| compound | case | theory | remark | free energy of the pre-reaction complex with respect to the isolated reactants at 25 °C [kJ mol⁻¹] | activation free energy from the separated reactants to the first transition state (Si–O bond formation) at 25 °C [kJ mol⁻¹] | Gibbs free energy of the first intermediate (adduct) relative to the separated reactants at 25 °C [kJ mol⁻¹] | free energy of the hydrogen-transfer transition state TS2 with respect to the isolated reactants at 25 °C [kJ mol⁻¹] | free energy of intermediate 2 (an adduct) with respect to the isolated reactants at 25 °C [kJ mol⁻¹] | ΔG(INT3, adduct) vs. separated reactants at 25 °C [kJ mol⁻¹] |
|---|---|---|---|---|---|---|---|---|---|
| reaction of Si(NHSiH3)2(OH)-NHSiH3 (cluster model of silicon nitride) with HO2⁻ in water that cleaves the Si-N bond of the cluster while leaving the O-O bond of HO2⁻ intact | 3 further explicit waters, etchant at 1 mol/L, associative path | LC-ωPBE-D3(BJ)/SMD//B3LYP-D4 | this method missed its lab check | -7.0 | 38.8 | 26.4 | 48.4 | 39.6 | 36.8 |